With rev-vdW-DF2 with HSE06 band edges, we obtain for titanium at an interstitial site in AlAs (using elemental reference phases for the atomic chemical potentials) (remark: a lower state may be missing; not checked against measurements) a formation energy with the Fermi level at midgap of 1.60 eV and a preferred defect charge q with the electron chemical potential at mid-gap of 1 e.

With r²SCAN+rVV10, we obtain for an O atom (in C12H29HfO4; bonded to H, C and Hf; donating an H bond to O) of reacted Hf(OiPr)4 (turned into C12H29HfO4 (with H from the slab, on O)) on OH-terminated α-cristobalite SiO2(101) bearing 4.9 single Si–OH groups per square nanometer (adsorbed at a surface density of 0.61 × 10¹⁴ per cm²) (remark: other products may be lower) a d_O-H of 0.97 Å, a d_O-C of 1.46 Å, a d_O-Hf of 2.31 Å, a H···O hydrogen-bond length (as donor) of 1.97 Å and a z coordinate relative to the highest non-hydrogen atom of the slab without adsorbate of 1.0 Å.

With HSE06 + Boltzmann transport with a constant mean free path, we obtain for cubic Pb3Y (space group Pm-3m) (DFT-r2SCAN optimised crystal structure) (remark: the same calculation in r2SCAN missed its lab check) an ordinary Hall effect (OHE) coefficient at 295 K (weak field, negative for electrons) of 2.09 ×10⁻¹⁰ m³/C.

With LDA on r²SCAN+rVV10 geometries, we obtain for a polar o-phase (Pca21) ZrO2 (001) film with 6 layers of metal ions and vacuum on both sides (c as the polar axis, each termination takes up 3 H2O per cell of area 27 Å², terminations named for their as-cleaved polarity) (remark: not checked against measurements) a parent-crystal ΔE vs. bulk monoclinic (P21/c) of 40.1 meV per cation.

Calculations on gaseous Mo(OH)4⁻ (quartet, anion of: tetrahydroxomolybdenum) with ωB97X-D3(BJ) (remark: a ground state's spin is unsure) yield a shortest central atom–ligand distance d(Mo–O) of 1.951 Å, a longest center-to-ligand Mo–O distance of 2.068 Å, a narrowest O–Mo–O angle of 86 ° and a largest ∠O–Mo–O of 171 °.

With r2SCAN, we obtain for a Zn atom (bonded to 4 O; 2.10 Å from the defect) at an O vacancy (charge 0; the missing O was bonded to 2 Ga and 1 Zn; nearest metals Ga at 1.4 Å, Ga at 1.4 Å, Zn at 2.1 Å, In at 3.1 Å and Zn at 3.2 Å) in amorphous indium gallium zinc oxide with an atomic ratio of In:Ga:Zn = 1:1:2 (remark: such values missed their lab check; a learned potential made the glass) an electric quadrupole interaction constant C_Q(⁶⁷Zn) of 15.1 MHz and a η_Q of 0.34.

Calculations on the reaction CH3O* → CH3* + O* on Co(0001) with rev-vdW-DF2 (remark: not checked against measurements) yield a ΔE_r (each adsorbed species calculated separately) of -0.48 eV.

With r²SCAN+rVV10, we obtain for the reaction F* + H* → HF(g) (recombinative desorption) at neighbouring atoms of two dimers in one row (Ge-F and Ge-H) on otherwise H-terminated Si(001)-(2×1) (in-plane supercell area 2.36 nm²) a ZPE correction to the barrier of -0.09 eV.